DFT results

TaNbMo6 [P4/mmm] | r2SCAN | plasma frequency: 7.01 eV | rms Fermi velocity: 7.48 ×10⁵ m/s | resistivity times mean free path: 8.27 ×10⁻¹⁶ Ω m² | lowest plasma frequency: 6.96 eV | highest plasma frequency: 7.11 eV | resistivity times mean free path along best axis: 8.09 ×10⁻¹⁶ Ω m²
SrCaAu3 [Cmcm] | r2SCAN | plasma frequency: 3.98 eV | rms Fermi velocity: 6.54 ×10⁵ m/s | resistivity times mean free path: 21.7 ×10⁻¹⁶ Ω m² | lowest plasma frequency: 3.69 eV | highest plasma frequency: 4.44 eV | resistivity times mean free path along best axis: 17.4 ×10⁻¹⁶ Ω m²